Compound & Space group & Case & Functional & Result \\
\hline
ordered ReS0.5Se0.5Te & P3m1 & constrained to the W2SSeTe2 lattice & vdW-DF & density of states within about 0.2 eV of the Fermi level 1.008 states/eV per atom \\
Hf3C2 & P63/mmc & at 6 GPa & LDA (VWN) & density of states within about 0.2 eV of the Fermi level 0.259 states/eV per atom \\
rock-salt ScN & - & - & GGA-PBEsol & density of states within about 0.2 eV of the Fermi level 0.029 states/eV per atom; shear modulus (Hill average) 169.3 GPa; Young's modulus (Hill average) 402.7 GPa; elastic constant C11 437.6 GPa; elastic constant C12 105.0 GPa; elastic constant C44 171.4 GPa \\
GaInSbAs & R3m & - & r²SCAN & density of states within about 0.2 eV of the Fermi level 0.072 states/eV per atom \\